Calculations on AlInSb2 (space group R3m, No. 160) ((0001)-plane biaxial strain: -0.75%) with MACE-MPA-0 (machine-learned potential) yield a lowest optical phonon at the zone centre (negative if imaginary) of 40.29 cm⁻¹.